DFT results

| Crystal | System | Method | Remark | Bond-averaged Br-Mg ICOHP for added Br atoms with Mg coordination number 3 [eV] | ICOBI-derived mean bond order of Br–Mg bonds formed by added Br having 3 Mg in the first coordination shell |
|---|---|---|---|---|---|
| hydroxylated MgO(111), with 13.1 bridging OH per nm², after replacing 1.1 OH per nm² by Br | 0.92 nm² cell | r2SCAN+rVV10 | from a provisional projection | -0.63 | 0.09 |